DFT results

o-hafnium oxide (Pca21), Zr substituting for Hf paired with La substituting for Hf (ZrHf–LaHf), charge 0, spin 1/2, about C1 symmetry, nucleus: O with 1 O at 2.08 Å, 2 Hf at 2.09 to 2.10 Å and 1 La at 2.32 Å, with the most spin by HSE06 hybrid DFT (remark: a lower, rearranged state exists; the electron may be partly the host's own) → ¹⁷O A_iso -58.1 MHz, ¹⁷O anisotropic HFCC A_aniso (A∥ = A_iso + 2A_aniso) -87.2 MHz, ¹⁷O nuclear quadrupole coupling e²Qq/h -9.03 MHz, asymmetry of the EFG tensor 0.40, Voronoi spin population of the atom 0.528 electrons, integrated s spin density inside the atomic PAW sphere 0.011 electrons